Computed values

When substitutional N at the O site in amorphous InGaZnO4 (0 charge state, N coordinated to one Ga at 1.89 Å and two Zn at 1.95 and 1.95 Å) is calculated with DFT (r2SCAN) (remark: a learned potential made the glass), the net atomic charge of that N from Bader analysis is -1.11 e.